Calculations on CoZnBa2O4 in No. 152 with r²SCAN+U yield a largest site-resolved magnetic moment of 2.41 Bohr magnetons, a magnetization of 0.00 T and a magnetic energy difference ΔE = E_other − EFM (lowest-energy other order) of -3.3 meV per magnetic atom.
With r2SCAN, we obtain for ScPmSiO5 in No. 61 a ΔHf of -3.55 eV per atom.
With r2SCAN, we obtain for Cu5TeS4 in Pc a V/N of 18.4 Å3/atom.
Calculations on WCr2N3 in No. 194 with r2SCAN yield a ΔHf of -0.69 eV per atom.
Calculations on Ga2ScN3 in No. 36 with r2SCAN yield a V/N of 12.3 Å3/atom.
With r²SCAN+U, we obtain for MoSbO4 in No. 9 a bulk modulus K of 73 GPa.
With r2SCAN, we obtain for Mn2NF in No. 141 a volumetric mass density of 5.07 g/cm^3, a signed distance to the hull of all other phases (positive above) of 154 meV/atom and a cohesive energy per atom of 4.33 eV per atom.
With r2SCAN, we obtain for Bi2O3 in R-3m a volumetric mass density of 8.93 g/cm^3, a signed distance to the hull of all other phases (positive above) of 295 meV/atom and a cohesive energy per atom of 3.61 eV per atom. Experimentally, Bi2O3 (P21/c) has a cohesive energy of 1735.6 kJ/mol (298 K, enthalpy of atomisation at 298.15 K). Experimentally, Bi2O3 (bismite, P21/c) has a density of 9.37 g/cm³.
With r²SCAN+U, we obtain for Ni2Ca2NaO6 in No. 15 a V/N of 11.0 Å3/atom.
With r2SCAN, we obtain for Rh2ZnO5 in No. 31 a V/N of 10.7 Å3/atom.
Calculations on GeIr2O6 in Pbcn with r2SCAN yield a total magnetic moment per atom of 0.00 μB per atom.
With r²SCAN+rVV10, we obtain for Pd5Te3 in No. 5 a signed distance to the hull of all other phases (positive above) of 40 meV/atom, a cohesive energy per atom of 4.05 eV per atom and a N(EF) of 0.35 per eV per atom.